Computed values

compound & case & method & remark & result \\
\hline
amorphous Al$_{2}$O$_{3}$ surface with an OH density of 7.2 nm⁻² & reaction MoO2Br2 → MoO2Br* + Br* at a full inhibitor layer of acetylacetone (enol) (bound by Hacac + OH* → C5H7O2* + H2O; 3.6 per nm²), less one molecule per cell,, surface cell area 1.11 nm², p = 10 Pa & transition-state theory on HSE06-D3(BJ)//r²SCAN+rVV10 & not checked against measurements; from a constrained structure, not a true saddle; one patch of a glass that a learned potential made; the slab has a lower form; with estimated vibrations & log k (base 10, k in s⁻¹) for the surface reaction from the adsorbed state at 400 °C 4.1 \\
Cu2O(100) with 5.6 bridging OH per nm² (a model of copper's native oxide) & reaction HfCpCl3 → Hf(C5H5)Cl2* + Cl* (with one of the surface's OH pulled off it and onto the Hf, so that the unit has no bond to the surface; HfCpCl3 = trichloro(cyclopentadienyl)hafnium), 1.43 nm² cell, gas at 10 Pa & transition-state theory on rev-vdW-DF2//r²SCAN+rVV10 & this method missed its lab check on sticking probabilities; an approximate top, which may be no true saddle; includes a rearrangement of the surface; with estimated vibrations & log k (base 10, k in s⁻¹) for the surface reaction from the adsorbed state at 250 °C 12.5 \\
amorphous SiO$_{2}$ surface with an OH density of 4.1 nm⁻² & reaction O-[C6H15Si]* + Ru(EtCp)2 → O-Ru(EtCp)* + [C6H15Si]EtCp (Ru(EtCp)2 = bis(ethylcyclopentadienyl)ruthenium) at a full inhibitor layer of butyl(dimethylamino)dimethylsilane (bound by SiMe2(nBu)(NMe2) + H* → SiC6H15* + C2H7N; 2.1 per nm²), surface cell area 1.45 nm², p = 10 Pa & transition-state theory on HSE06-D3(BJ)//r²SCAN+rVV10 & not checked against measurements; from a constrained structure, not a true saddle; one patch of a glass that a learned potential made; the slab has a lower form; with estimated vibrations & log k (base 10, k in s⁻¹) for the surface reaction from the adsorbed state at 250 °C -33.1 \\
bare Cu(111) slab & reaction [CHO2]* + HfCp(NMe2)3 → NMe2* + [CHO2]Hf(C5H5)(NMe2)2* (HfCp(NMe2)3 = (cyclopentadienyl)tris(dimethylamido)hafnium) at a full inhibitor layer of HCOOH (bound by HCOOH → CHO2* + ½ H2; 6.7 per nm²), less one molecule per cell,, surface cell area 1.48 nm², p = 10 Pa & transition-state theory on optB88-vdW//r²SCAN+rVV10 & not checked against measurements; an unconfirmed saddle; with estimated vibrations & log k (base 10, k in s⁻¹) for the surface reaction from the adsorbed state at 250 °C 7.7 \\
bare W(110) slab & reaction HfCp(NMe2)3 → Hf(C5H5)(NMe2)2* + NMe2* (HfCp(NMe2)3 = (cyclopentadienyl)tris(dimethylamido)hafnium) at a full inhibitor layer of (dimethylamino)trimethylsilane (bound by SiMe3(NMe2) → SiC5H14N* + ½ H2; 2.0 per nm²), surface cell area 1.48 nm², p = 10 Pa & transition-state theory on optB88-vdW//r²SCAN+rVV10 & not checked against measurements; from a constrained structure, not a true saddle; the inhibitors move aside, over an unknown barrier; with estimated vibrations & log k (base 10, k in s⁻¹) for the surface reaction from the adsorbed state at 250 °C -18.7 \\
amorphous Si3N4 with 4.3 NH2 and 4.3 NH per nm² & reaction [C7H5O2]* + HfCl4 → Cl* + [C7H5O2]HfCl3 at a full inhibitor layer of benzoic acid (bound by PhCOOH + NH2* → C7H5O2* + NH3; 4.3 per nm²), less one molecule per cell,, 1.16 nm² cell, gas at 10 Pa & transition-state theory on ωB97M-V//r²SCAN+rVV10 & not checked against measurements; its edge-sharing tetrahedra may be unusually reactive; one patch of a glass that a learned potential made; the slab has a lower form; with estimated vibrations & log k (base 10, k in s⁻¹) for the surface reaction from the adsorbed state at 250 °C -5.3 \\
pristine (100) surface of TiN & reaction HfCp2Cl2 → C10H9Cl2Hf* + H* (by C-H scission, with the H going to the surface's N; HfCp2Cl2 = dichlorobis(cyclopentadienyl)hafnium), surface cell area 1.16 nm², p = 10 Pa & transition-state theory on optB88-vdW//r²SCAN+rVV10 & r2SCAN+rVV10 missed its lab check on sticking probabilities; with estimated vibrations & log k (base 10, k in s⁻¹) for the surface reaction from the adsorbed state at 250 °C 4.1 \\
amorphous TiO$_{2}$ surface with an OH density of 4.1 nm⁻² & reaction MoCl5 → MoCl4* + Cl* at a full inhibitor layer of trimethoxy(propyl)silane (bound by Si(nPr)(OMe)3 + H* → SiC5H13O2* + CH4O; 2.0 per nm²), surface cell area 1.46 nm², p = 10 Pa & transition-state theory on HSE06-D3(BJ)//r²SCAN+rVV10 & not checked against measurements; from a constrained structure, not a true saddle; one patch of a glass that a learned potential made; the true top may be higher; with estimated vibrations & log k (base 10, k in s⁻¹) for the surface reaction from the adsorbed state at 400 °C 13.1; log10(k$_{rev}$/s⁻¹) at 400 °C 6.3; log10 of the one-way (forward) rate per site in s⁻¹ at 400 °C, with no reverse reaction 4.1 \\